Formula & Space group & System & Functional & Enthalpy with the R3 phase taken as zero [meV atom⁻¹] \\
\hline
Y3AlO6 & Cmc21 & at 9 GPa & DFT-PBEsol & -87.87 \\